1. IrWSe$_5$ in P$\bar{1}$, #2: r2SCAN+rVV10 volume 22.4 Å³/atom
2. Ga$_6$B$_5$ in P2$_1$, #4: the learned potential PET-MAD, at its own relaxed structure and not DFT's volume in a learned potential, at its own relaxed structure 14.63 Å³ per atom, formation energy in a learned potential, at its own relaxed structures 0.224 eV per atom, energy above rivals in a learned potential, at its own relaxed structures 224 meV per atom
3. NiZrN$_2$ in Pnma, #62: DFT-r2SCAN largest atomic moment 1.30 μB, magnetisation 0.00 T
4. ScGa5As in P4/nmm: DFT-r2SCAN volume 19.0 Å³/atom